Relaxed structures from a DFT study of OH adsorbed on Ir(111) precovered with 7.8 Cl per nm²

They can include metastable forms and reference structures, such as a clean host or a free molecule. Learned potentials proposed many of the starting structures, and made any amorphous part.

A slab (Cl8HIr96O), relaxed in rev-vdW-DF2 with the first 64 atoms held:
106
Lattice="10.9144 0 0 -5.4572 9.4522 0 0 0 27.5" pbc="T T F"
Ir 1.364 0.788 6
Ir 4.093 0.788 6
Ir 6.822 0.788 6
Ir 9.55 0.788 6
Ir 0 3.151 6
Ir 2.729 3.151 6
Ir 5.457 3.151 6
Ir 8.186 3.151 6
Ir -1.364 5.514 6
Ir 1.364 5.514 6
Ir 4.093 5.514 6
Ir 6.822 5.514 6
Ir -2.729 7.877 6
Ir 0 7.877 6
Ir 2.729 7.877 6
Ir 5.457 7.877 6
Ir 0 0 8.228
Ir 2.729 0 8.228
Ir 5.457 0 8.228
Ir 8.186 0 8.228
Ir -1.364 2.363 8.228
Ir 1.364 2.363 8.228
Ir 4.093 2.363 8.228
Ir 6.822 2.363 8.228
Ir -2.729 4.726 8.228
Ir 0 4.726 8.228
Ir 2.729 4.726 8.228
Ir 5.457 4.726 8.228
Ir -4.093 7.089 8.228
Ir -1.364 7.089 8.228
Ir 1.364 7.089 8.228
Ir 4.093 7.089 8.228
Ir 0 1.575 10.456
Ir 2.729 1.575 10.456
Ir 5.457 1.575 10.456
Ir 8.186 1.575 10.456
Ir -1.364 3.938 10.456
Ir 1.364 3.938 10.456
Ir 4.093 3.938 10.456
Ir 6.822 3.938 10.456
Ir -2.729 6.301 10.456
Ir 0 6.301 10.456
Ir 2.729 6.301 10.456
Ir 5.457 6.301 10.456
Ir -4.093 8.665 10.456
Ir -1.364 8.665 10.456
Ir 1.364 8.665 10.456
Ir 4.093 8.665 10.456
Ir 1.364 0.788 12.684
Ir 4.093 0.788 12.684
Ir 6.822 0.788 12.684
Ir 9.55 0.788 12.684
Ir 0 3.151 12.684
Ir 2.729 3.151 12.684
Ir 5.457 3.151 12.684
Ir 8.186 3.151 12.684
Ir -1.364 5.514 12.684
Ir 1.364 5.514 12.684
Ir 4.093 5.514 12.684
Ir 6.822 5.514 12.684
Ir -2.729 7.877 12.684
Ir 0 7.877 12.684
Ir 2.729 7.877 12.684
Ir 5.457 7.877 12.684
Ir 2.733 0.012 14.901
Ir 8.193 0.017 14.908
Ir 6.824 2.344 14.946
Ir 9.553 2.346 14.944
Ir 1.356 2.356 14.89
Ir 4.115 2.355 14.897
Ir -2.724 4.717 14.866
Ir 0.009 4.707 14.942
Ir 2.735 4.74 14.903
Ir 5.455 4.707 14.945
Ir -1.356 7.078 14.914
Ir 1.357 7.083 14.891
Ir 4.107 7.083 14.888
Ir 6.823 7.077 14.913
Ir 0.003 9.434 14.953
Ir 5.463 9.434 14.957
Ir 2.735 1.564 17.04
Ir -2.72 6.255 17.034
Ir 8.203 1.54 17.134
Ir 0.031 1.553 17.148
Ir 5.454 1.553 17.144
Ir -1.353 3.929 17.082
Ir 1.357 3.944 17.068
Ir 4.117 3.945 17.075
Ir 6.826 3.932 17.082
Ir 2.736 6.277 17.053
Ir 5.473 6.281 17.145
Ir 1.341 8.649 17.065
Ir 4.133 8.647 17.068
Ir -4.074 8.658 17.093
Ir -1.363 8.656 17.093
Ir 0.005 6.279 17.155
Cl 2.73 7.908 18.949
Cl 2.742 3.271 18.979
Cl 8.19 4.478 19.031
O 8.152 1.516 19.066
Cl -2.724 8.412 19.103
Cl 5.343 1.42 19.437
H 9.073 1.496 19.44
Cl 0.161 1.442 19.492
Cl 0.049 6.189 19.472
Cl 5.424 6.195 19.464

A slab (Cl8HIr96O), relaxed in rev-vdW-DF2 with the first 64 atoms held:
106
Lattice="10.9144 0 0 -5.4572 9.4522 0 0 0 27.5" pbc="T T F"
Ir 1.364 0.788 6
Ir 4.093 0.788 6
Ir 6.822 0.788 6
Ir 9.55 0.788 6
Ir 0 3.151 6
Ir 2.729 3.151 6
Ir 5.457 3.151 6
Ir 8.186 3.151 6
Ir -1.364 5.514 6
Ir 1.364 5.514 6
Ir 4.093 5.514 6
Ir 6.822 5.514 6
Ir -2.729 7.877 6
Ir 0 7.877 6
Ir 2.729 7.877 6
Ir 5.457 7.877 6
Ir 0 0 8.228
Ir 2.729 0 8.228
Ir 5.457 0 8.228
Ir 8.186 0 8.228
Ir -1.364 2.363 8.228
Ir 1.364 2.363 8.228
Ir 4.093 2.363 8.228
Ir 6.822 2.363 8.228
Ir -2.729 4.726 8.228
Ir 0 4.726 8.228
Ir 2.729 4.726 8.228
Ir 5.457 4.726 8.228
Ir -4.093 7.089 8.228
Ir -1.364 7.089 8.228
Ir 1.364 7.089 8.228
Ir 4.093 7.089 8.228
Ir 0 1.575 10.456
Ir 2.729 1.575 10.456
Ir 5.457 1.575 10.456
Ir 8.186 1.575 10.456
Ir -1.364 3.938 10.456
Ir 1.364 3.938 10.456
Ir 4.093 3.938 10.456
Ir 6.822 3.938 10.456
Ir -2.729 6.301 10.456
Ir 0 6.301 10.456
Ir 2.729 6.301 10.456
Ir 5.457 6.301 10.456
Ir -4.093 8.665 10.456
Ir -1.364 8.665 10.456
Ir 1.364 8.665 10.456
Ir 4.093 8.665 10.456
Ir 1.364 0.788 12.684
Ir 4.093 0.788 12.684
Ir 6.822 0.788 12.684
Ir 9.55 0.788 12.684
Ir 0 3.151 12.684
Ir 2.729 3.151 12.684
Ir 5.457 3.151 12.684
Ir 8.186 3.151 12.684
Ir -1.364 5.514 12.684
Ir 1.364 5.514 12.684
Ir 4.093 5.514 12.684
Ir 6.822 5.514 12.684
Ir -2.729 7.877 12.684
Ir 0 7.877 12.684
Ir 2.729 7.877 12.684
Ir 5.457 7.877 12.684
Ir 2.73 0 14.853
Ir 10.91 0.004 14.935
Ir -1.352 2.357 14.871
Ir 1.387 2.374 14.885
Ir 4.103 2.367 14.934
Ir 6.817 2.358 14.874
Ir -2.724 4.736 14.87
Ir 0.004 4.733 14.939
Ir 5.452 4.72 14.938
Ir -1.365 7.08 14.937
Ir 6.805 7.098 14.888
Ir 0.002 9.428 14.887
Ir 2.741 9.445 14.939
Ir 2.736 4.744 14.986
Ir 1.379 7.079 14.978
Ir 4.085 7.084 14.975
Ir 2.756 1.558 17.042
Ir 8.224 1.569 17.039
Ir 6.815 3.91 17.033
Ir -1.371 3.963 17.034
Ir -4.087 8.689 17.048
Ir -1.386 8.652 17.045
Ir 5.468 1.542 17.079
Ir 0.032 1.586 17.079
Ir 1.369 3.917 17.106
Ir -2.747 6.31 17.084
Ir 5.483 6.306 17.102
Ir 1.35 8.674 17.103
Ir 4.124 3.908 17.155
Ir -0.027 6.295 17.158
Ir 2.732 6.287 17.188
Ir 4.11 8.69 17.151
Cl 8.194 3.154 18.982
Cl -2.712 9.448 19.045
Cl 6.194 0.384 19.142
Cl 0.677 2.798 19.141
O 2.786 6.312 19.112
Cl 6.802 6.263 19.137
Cl 4.232 3.695 19.444
Cl 4.249 8.906 19.439
Cl -0.25 6.303 19.488
H 1.869 6.268 19.488

A slab (Cl8HIr96O), relaxed in rev-vdW-DF2 with the first 64 atoms held:
106
Lattice="10.9144 0 0 -5.4572 9.4522 0 0 0 27.5" pbc="T T F"
Ir 1.364 0.788 6
Ir 4.093 0.788 6
Ir 6.822 0.788 6
Ir 9.55 0.788 6
Ir 0 3.151 6
Ir 2.729 3.151 6
Ir 5.457 3.151 6
Ir 8.186 3.151 6
Ir -1.364 5.514 6
Ir 1.364 5.514 6
Ir 4.093 5.514 6
Ir 6.822 5.514 6
Ir -2.729 7.877 6
Ir 0 7.877 6
Ir 2.729 7.877 6
Ir 5.457 7.877 6
Ir 0 0 8.228
Ir 2.729 0 8.228
Ir 5.457 0 8.228
Ir 8.186 0 8.228
Ir -1.364 2.363 8.228
Ir 1.364 2.363 8.228
Ir 4.093 2.363 8.228
Ir 6.822 2.363 8.228
Ir -2.729 4.726 8.228
Ir 0 4.726 8.228
Ir 2.729 4.726 8.228
Ir 5.457 4.726 8.228
Ir -4.093 7.089 8.228
Ir -1.364 7.089 8.228
Ir 1.364 7.089 8.228
Ir 4.093 7.089 8.228
Ir 0 1.575 10.456
Ir 2.729 1.575 10.456
Ir 5.457 1.575 10.456
Ir 8.186 1.575 10.456
Ir -1.364 3.938 10.456
Ir 1.364 3.938 10.456
Ir 4.093 3.938 10.456
Ir 6.822 3.938 10.456
Ir -2.729 6.301 10.456
Ir 0 6.301 10.456
Ir 2.729 6.301 10.456
Ir 5.457 6.301 10.456
Ir -4.093 8.665 10.456
Ir -1.364 8.665 10.456
Ir 1.364 8.665 10.456
Ir 4.093 8.665 10.456
Ir 1.364 0.788 12.684
Ir 4.093 0.788 12.684
Ir 6.822 0.788 12.684
Ir 9.55 0.788 12.684
Ir 0 3.151 12.684
Ir 2.729 3.151 12.684
Ir 5.457 3.151 12.684
Ir 8.186 3.151 12.684
Ir -1.364 5.514 12.684
Ir 1.364 5.514 12.684
Ir 4.093 5.514 12.684
Ir 6.822 5.514 12.684
Ir -2.729 7.877 12.684
Ir 0 7.877 12.684
Ir 2.729 7.877 12.684
Ir 5.457 7.877 12.684
Ir 1.361 2.344 14.947
Ir 6.832 2.343 14.944
Ir -1.359 2.37 14.894
Ir 4.098 2.364 14.866
Ir 2.72 4.719 14.907
Ir 5.475 4.721 14.907
Ir -1.359 7.089 14.892
Ir 4.099 7.095 14.906
Ir -5.444 9.434 14.89
Ir -2.738 9.44 14.887
Ir 0.016 9.44 14.887
Ir 2.723 9.434 14.892
Ir 0.005 4.712 14.959
Ir 8.192 4.711 14.959
Ir 1.362 7.062 14.959
Ir 6.83 7.062 14.961
Ir 4.103 3.909 17.033
Ir 4.099 8.646 17.035
Ir -1.359 8.672 17.012
Ir 0.033 1.559 17.069
Ir 2.719 1.572 17.06
Ir 5.484 1.572 17.063
Ir 8.168 1.56 17.065
Ir 1.398 3.919 17.138
Ir 6.808 3.921 17.135
Ir -2.692 6.303 17.121
Ir -0.021 6.304 17.119
Ir 2.739 6.293 17.091
Ir 5.463 6.295 17.095
Ir -4.076 8.634 17.141
Ir 1.369 8.633 17.146
Ir -1.353 3.881 17.155
O -1.359 6.542 18.745
Cl 9.556 0.728 18.945
Cl 4.1 0.814 18.959
Cl 4.1 6.254 19.11
H -1.358 5.711 19.312
Cl 1.87 3.696 19.397
Cl 6.33 3.695 19.392
Cl -1.353 3.781 19.495
Cl -4.052 8.504 19.455
Cl 1.341 8.5 19.458

A slab (Cl8Ir96), relaxed in rev-vdW-DF2 with the first 64 atoms held:
104
Lattice="10.9144 0 0 -5.4572 9.4522 0 0 0 27.5" pbc="T T F"
Ir 1.364 0.788 6
Ir 4.093 0.788 6
Ir 6.822 0.788 6
Ir 9.55 0.788 6
Ir 0 3.151 6
Ir 2.729 3.151 6
Ir 5.457 3.151 6
Ir 8.186 3.151 6
Ir -1.364 5.514 6
Ir 1.364 5.514 6
Ir 4.093 5.514 6
Ir 6.822 5.514 6
Ir -2.729 7.877 6
Ir 0 7.877 6
Ir 2.729 7.877 6
Ir 5.457 7.877 6
Ir 0 0 8.228
Ir 2.729 0 8.228
Ir 5.457 0 8.228
Ir 8.186 0 8.228
Ir -1.364 2.363 8.228
Ir 1.364 2.363 8.228
Ir 4.093 2.363 8.228
Ir 6.822 2.363 8.228
Ir -2.729 4.726 8.228
Ir 0 4.726 8.228
Ir 2.729 4.726 8.228
Ir 5.457 4.726 8.228
Ir -4.093 7.089 8.228
Ir -1.364 7.089 8.228
Ir 1.364 7.089 8.228
Ir 4.093 7.089 8.228
Ir 0 1.575 10.456
Ir 2.729 1.575 10.456
Ir 5.457 1.575 10.456
Ir 8.186 1.575 10.456
Ir -1.364 3.938 10.456
Ir 1.364 3.938 10.456
Ir 4.093 3.938 10.456
Ir 6.822 3.938 10.456
Ir -2.729 6.301 10.456
Ir 0 6.301 10.456
Ir 2.729 6.301 10.456
Ir 5.457 6.301 10.456
Ir -4.093 8.665 10.456
Ir -1.364 8.665 10.456
Ir 1.364 8.665 10.456
Ir 4.093 8.665 10.456
Ir 1.364 0.788 12.684
Ir 4.093 0.788 12.684
Ir 6.822 0.788 12.684
Ir 9.55 0.788 12.684
Ir 0 3.151 12.684
Ir 2.729 3.151 12.684
Ir 5.457 3.151 12.684
Ir 8.186 3.151 12.684
Ir -1.364 5.514 12.684
Ir 1.364 5.514 12.684
Ir 4.093 5.514 12.684
Ir 6.822 5.514 12.684
Ir -2.729 7.877 12.684
Ir 0 7.877 12.684
Ir 2.729 7.877 12.684
Ir 5.457 7.877 12.684
Ir 10.91 0.004 14.946
Ir -1.353 2.355 14.876
Ir 1.384 2.363 14.887
Ir 4.106 2.365 14.945
Ir 6.817 2.356 14.88
Ir -2.723 4.735 14.876
Ir 0.002 4.729 14.939
Ir 2.731 4.716 14.944
Ir 5.455 4.718 14.936
Ir -4.1 7.1 14.889
Ir -1.364 7.076 14.945
Ir 1.366 7.091 14.941
Ir 4.104 7.088 14.941
Ir -2.726 9.45 14.858
Ir -0.003 9.434 14.887
Ir 2.74 9.449 14.941
Ir 8.229 1.565 17.046
Ir 6.809 3.908 17.037
Ir -1.369 3.968 17.038
Ir -1.383 8.647 17.05
Ir 5.467 1.546 17.091
Ir 0.029 1.582 17.087
Ir 2.763 1.557 17.052
Ir 1.382 3.926 17.11
Ir -2.743 6.308 17.093
Ir 2.736 6.296 17.076
Ir 5.466 6.308 17.104
Ir -4.087 8.69 17.055
Ir 1.357 8.653 17.105
Ir 4.104 3.938 17.163
Ir 0.014 6.292 17.164
Ir 4.095 8.658 17.164
Cl 8.192 3.147 18.982
Cl 6.183 0.4 19.135
Cl 0.655 2.776 19.134
Cl 6.819 6.248 19.135
Cl -2.728 9.439 19.051
Cl 4.097 3.917 19.472
Cl 0.001 6.31 19.473
Cl 4.124 8.662 19.472
